First-principles data

Compound	Space group	System	Theory	Remark	Formation energy [eV]
Ga2Al4AsSb5	P3m1	neutral Sb vacancy (site 2 of 5), 36-atom cell, from the pure elements	DFT-HSE06	doubtful: it includes the strain energy of another functional's geometry	3.9
rhombohedral RbYIn2I6	R3, no. 146	neutral yttrium self-interstitial (Y_i), 30-atom supercell, referenced to the pure elements	DFT-r2SCAN	-	-0.1
tetragonal Nb2RuIr9	P4/mmm, no. 123	neutral ruthenium antisite on the niobium site (RuNb), 48-atom supercell, referenced to the pure elements	DFT-PBEsol	-	2.6
rhombohedral Ga4AlAs4Sb	R3m, no. 160	neutral aluminum antisite on the gallium site (AlGa) (site 4 of 4), 30-atom supercell, referenced to the pure elements	DFT-PBEsol	-	-0.2
trigonal Hg2ZnSeTe2	P3m1, no. 156	neutral mercury-site vacancy (VHg) (next to 1 Se and 3 Te), 24-atom supercell, referenced to the pure elements	SevenNet-l3i5 (machine-learned potential)	-	0.6
rhombohedral AgCu2Al4	R-3m, no. 166	neutral silver-site vacancy (VAg), 28-atom supercell, referenced to the pure elements	SevenNet-0 (machine-learned potential)	-	0.9
cubic CuGa4AlO8	F-43m, no. 216	neutral oxygen-site vacancy (VO) (next to 1 Al and 3 Ga), 28-atom supercell, referenced to the pure elements	DFT (LDA)	doubtful: it includes the strain energy of another functional's geometry	6.1
trigonal In4Ga2AsSb5	P3m1, no. 156	neutral antimony antisite on the indium site (SbIn) (site 1 of 4), 36-atom supercell, referenced to the pure elements	DFT-r2SCAN	doubtful	1.6
monoclinic CaPt3B	Pm, no. 6	neutral boron self-interstitial (B_i), 30-atom supercell, referenced to the pure elements	DFT-PBEsol	-	0.6
tetragonal PtAu2	I4/mmm, no. 139	neutral platinum-site vacancy (VPt), supercell size: 27 atoms, chemical potential limit: Au-rich	PET-OMat-S (machine-learned potential)	-	0.6
orthorhombic InGaAl2Sb4	Amm2, no. 38	neutral antimony-site vacancy (VSb) (site 2 of 6), 32-atom supercell, referenced to the pure elements	PET-OMat-S (machine-learned potential)	-	2.5
orthorhombic CoNi3Ge2Si2	Amm2, no. 38	neutral silicon-site vacancy (VSi) (10-fold site), 32-atom supercell, referenced to the pure elements	MACE-MPA-0 (machine-learned potential)	-	1.2
monoclinic Pb5SnS6	C2/m, no. 12	neutral lead-site vacancy (VPb) (site 3 of 3), 36-atom supercell, referenced to the pure elements	r²SCAN+rVV10+SOC	doubtful: it includes the strain energy of another functional's geometry	1.7
Zr4CO	Pnc2	neutral Zr vacancy (next to 2 C and 1 O), 24-atom cell, from the pure elements	SevenNet-l3i5 (machine-learned potential)	-	2.3
BiSeO3Cl	P212121	neutral Se interstitial, 24-atom cell, from the pure elements	DFT-PBEsol	-	1.7
tetragonal TaMo2CrN2	P4mm, no. 99	neutral nitrogen-site vacancy (VN) (next to 4 Cr, 1 Mo and 1 Ta), 24-atom supercell, referenced to the pure elements	PET-OMat-S (machine-learned potential)	-	1.9